- cubic BN, beryllium–vacancy complex (BeB–VN): DFT-r2SCAN (remark: Be_B–v_N(-2) has rearranged away from the named sites; v_N can rearrange into a lower defect) binding energy (positive if they attract) (Be_B(-1) + v_N(-1) → Be_B–v_N(-2)) 0.18 eV
- CuPt-ordered GaInP2, chromium replacing gallium (CrGa): r2SCAN with HSE06 band edges transition level above valence band (+1/0) 0.11 eV, transition level below conduction band (+1/0) 1.38 eV, transition level above valence band (0/-1) 0.87 eV, transition level below conduction band (0/-1) 0.62 eV